Calculated properties

[HSE06 (partly with r²SCAN force constants) + T-matrix] c-boron nitride, Sn_B center, charge +1 (remark: not checked against measurements; the defect's scattering is probably a little low; a charged defect's resonance can depend on the cell's size; from a small supercell, whose images affect the defect strongly): lowest frequency of resonant phonon scattering, identified from phase shifts, sharp or broad = 5.5 THz
[PBEsol on HSE06 geometries] β-gallium(III) oxide, nearest-neighbor Cl_O–Li_Ga pair, charge +1, spin 1, on the Ga site with 4 O at a mean 1.84 Å and the O site with 3 Ga at a mean 1.91 Å, about Cs symmetry, nucleus: Ga with 4 O at 1.83 to 1.86 Å, 3.19 Å from the atom with the most spin, mean of 2 alike: ⁶⁹Ga nuclear quadrupole coupling eQV_zz/h = 18.0 MHz, Voronoi spin population of the atom = -0.002 electrons
[HSE06 ΔSCF on r²SCAN+rVV10 geometries] hydroxyl-covered MgO(111) bearing 13.1 bridge-bonded OH per nm², surface O atom (bonded to 2 H and 3 Mg; donating 2 H bonds to O; 0.3 Å above the adsorbate-free surface's top heavy atom) beside reacted WF6 (split into F5OW (with O from the slab, with no bond to the surface) and F (on Mg)), coverage 1.09 per nm² (remark: its lab check passed, but had no case like this; other products may be lower): O 1s binding energy (referenced to the vacuum level of the adsorbate-free surface, calibrated to one measured line) = 536.37 eV, EB(O 1s) − EB(substrate O 1s) = 4.28 eV
[LC-ωPBE-D3(BJ)/SMD//B3LYP-D4] water-induced Si–O bond scission in aqueous Si(OH)2F-OSiH3 (a molecular model of SiO2), 2 further explicit waters, in pure water, associative path (remark: this method missed its lab check): relative Gibbs energy of the pre-reactive complex (25 °C, separated reactants as zero) = 10.7 kJ mol⁻¹, free energy of the Si–O bond-forming transition state TS1 relative to the isolated reactants at 25 °C = 43.6 kJ mol⁻¹, Gibbs free energy of the first intermediate (adduct) relative to the separated reactants at 25 °C = 37.7 kJ mol⁻¹, relative Gibbs energy of the adduct INT2 (25 °C, separated reactants as zero) = 61.3 kJ mol⁻¹, G(INT3, adduct) − G(separated reactants) at 25 °C = 51.1 kJ mol⁻¹, fourth transition-state free energy with respect to infinitely separated reactants (silicon–oxygen bond cleavage, 25 °C) = 54.5 kJ mol⁻¹